Formula  Space group  Functional  Remark  Formation energy from the elements [eV atom⁻¹]
AgAuLaPd  R3m  r2SCAN+SOC  doubtful: it includes the strain energy of another functional's geometry  -0.62